ZrCaGeO5 (C2/c, No. 15), biaxially strained by +1.6% in the (001) plane by DD-RSH-CAM -> calculated minimum direct band gap 7.305 eV